First-principles data

1. orthorhombic Mo<sub>2</sub>CSi (100) (No. 31), 4.5 Å film: r²SCAN computed E<sub>g</sub> 0.0 eV